DFT (r2SCAN) run on MnFeB [Fmmm], (1 1 3) facet finished: surface formation energy = 2.45 J m-2